DFT results

When a neutral native Se interstitial in ordered W0.25Mo0.75Se1.25Te0.75 [Pm, No. 6] (24-atom cell, from the pure elements) is calculated with rVV10 (remark: doubtful: the cell, or its vacuum, may be too small for this result), the defect formation energy is 2.7 eV.

When the (110) surface of MgTaPt2 [P4/mmm] (6.1 Å film) is calculated with rev-vdW-DF2, the E_vac − E_F is 4.6 eV.

When Fr8Pd4Sb3As [Imm2] is calculated with DFT (PBEsol), the mean atomic volume is 40 A^3/atom.

When a W-on-Mo substitution (next to 6 Mo and 2 Ta) in Mo8Ta [I4/mmm, No. 139] (1 in 24) is calculated with optB88-vdW, the DOS within ~0.4 eV of E_F is 0.608 states/eV per atom.

We ran DFT (PBEsol) on Al6Zn2Rh [P-62m, No. 189] and found that its formation energy per atom is -0.2 eV per atom.

We ran DFT (r2SCAN) on Al8Rh3Ni [Pm-3m, No. 221] and found that its B_0 is 132 GPa.

We ran DFT (LDA) on a neutral S-on-W antisite in WMoS4 [P-6m2] (24-atom cell, from the pure elements) (remark: doubtful: it includes the strain energy of another functional's geometry) and found that its defect formation energy is 5.5 eV.

We ran WC on Sr4AgPtPd6Al8 [I-42m] (remark: doubtful: it includes the strain energy of another functional's geometry) and found that its formation energy per atom is -0.7 eV per atom.

When a neutral native O interstitial in InCu2ScO4 [R-3m, No. 166] (32-atom cell) is calculated with DFT (PBEsol), the maximum host-atom displacement Δr_max is 0.353 Å.

When 2H-NbS2 [P63/mmc] is calculated with MS2, the DOS within ~0.4 eV of E_F is 0.694 states/eV per atom.

When LuNa3Cl6 [R-3, No. 148] is calculated with hybrid DFT (HSE06), the theoretical minimum direct energy gap is 6.873 eV.

We ran MEAM (force field) on the (10-10) surface of MnCo [P-3m1] (6.3 Å film) and found that its surface energy σ is 1.6 J/m^2.

When the (10-10) CoFe3Ta2 surface [P63/mmc, No. 194] (8.1 Å film) is calculated with hybrid DFT (HSE06), the theoretical band gap E_g is 0.0 eV.

When Ga2SrTe4 [Cccm, No. 66] is calculated with MACE-MPA-0 (machine-learned potential), the formation energy per atom is -0.8 eV per atom.

When a (110) film of Ba5Mg4Ga (about 9 Å thick ({110} on the underlying cubic axes), with Al for the outermost Ga) is calculated with HSEsol, the DOS within ~0.2 eV of E_F is 0.848 states/eV per atom.

We ran DFT (r2SCAN) on InLaMgSr [P4mm, No. 99] and found that its DOS within ~0.2 eV of E_F is 0.702 states/eV per atom and its average v_F is 3.275 10⁵ m/s.

We ran DFT (PBEsol) on a neutral Zn vacancy (site 5 of 5) in CdZn7Se2Te6 [Pmm2] (32-atom cell, from the pure elements) and found that its defect formation energy is 2.3 eV.

When CuCo4Se8 [F-43m, No. 216] is calculated with DFT (r2SCAN), the DOS within ~0.4 eV of E_F is 0.510 states/eV per atom.

We ran r²SCAN-L on the (101) Ga4Ta2Sc surface [I4/mmm, No. 139] (8.4 Å film) and found that its DOS within ~0.2 eV of E_F is 0.646 states/eV per atom.

When Cu3AsSSe3 [Cm, No. 8] is calculated with DFT (r2SCAN), the DOS within ~0.4 eV of E_F is 0.308 states/eV per atom.

We ran hybrid DFT (HSE06) on a (110)-oriented film of Cr2W6V3 (about 8 Å thick (on the ordered crystal's own axes)) and found that its E_vac − E_F is 4.7 eV.

We ran DFT (PBEsol) on a (110) film of RhCo (about 9 Å thick ({100} on the underlying cubic axes), with Nb for the outermost Co) and found that its DOS within ~0.2 eV of E_F is 1.327 states/eV per atom, its spin polarization around the Fermi energy is -19.27 % and its max. atomic spin moment m_s is 1.764 μ_B.

We ran MACE-MPA-0 (machine-learned potential) on SnZrS2Te2 [Pm, No. 6] (remark: doubtful: it includes the strain energy of another functional's geometry) and found that its formation energy per atom is -0.7 eV per atom.

When a Sn-on-Bi substitution (site 1 of 3) in Bi3SbSe3Te3 [Cm, No. 8] (1 in 12) is calculated with HSE06+D3(BJ) (remark: doubtful: it includes the strain energy of another functional's geometry), the substitution energy E_sub is 0.3 eV.

We ran DFT (r2SCAN) on a Cl-on-Br substitution in CoK2F2Br2 [C2/m, No. 12] (12.5% Cl) and found that its unit-cell parameter a is 12.56 Å, its length of lattice vector b is 3.972 Å, its lattice constant c is 7.327 Å, its mean dopant-site bond length (CN = 2) is 2.567 Å and its relative change in volume per atom is -1.046 %.

We ran PBEsol+D3(BJ) on the (001) SnMgSr surface [Pnma, No. 62] (13.1 Å film) and found that its ionization potential is 1.7 eV.

When the neutral Al vacancy (site 3 of 3) in ordered Mg0.5Zn1.5LaAl2 [P-4m2, No. 115] (30-atom cell, from the pure elements) is calculated with N12 (remark: doubtful: it includes the strain energy of another functional's geometry), the defect formation energy is 1.2 eV.

When the (11-20) Co3Mn3Si2 surface [R3m, No. 160] (7.9 Å film) is calculated with hybrid DFT (HSE06), the DOS within ~0.2 eV of E_F is 0.195 states/eV per atom, the spin polarization around the Fermi energy is 43.05 % and the max. atomic spin moment m_s is 4.161 μ_B.

When the (11-20) surface of Ti2VC [P63/mmc] (7.3 Å film) is calculated with DFT (r2SCAN), the mean nearest-neighbour distance is 2.108 Å, the film thickness measured between the outermost atomic centers is 6.026 Å and the shortest interatomic distance is 2.000 Å.

When neutral antisite Ti on the Ta sublattice (site 1 of 2) in NbTa2TiC3 [R3m, No. 160] (28-atom cell, from the pure elements) is calculated with PET-OMat-S (machine-learned potential), the defect formation energy is -0.6 eV.

When a Hf-on-Ti substitution in Al2VTi [P4/mmm, No. 123] (1 in 9) is calculated with DFT (r2SCAN), the substitution energy E_sub is 0.4 eV.

We ran hybrid DFT (HSE06) on a neutral native In interstitial in InHfMg2 [P4/mmm, No. 123] (32-atom cell) and found that its DOS within ~0.4 eV of E_F is 0.308 states/eV per atom.